Calculated properties

| Formula | Space group | Functional | Remark | Energy of mixing from NbS2 and WS2 in the R-3m structure [meV/atom] |
|---|---|---|---|---|
| Nb3WS8 | R-3m | BEEF-vdW | doubtful: the cell and its end members may not have kept one structure | 6.523 |
| NbW3S8 | R-3m | BEEF-vdW | doubtful: the cell and its end members may not have kept one structure | -10.17 |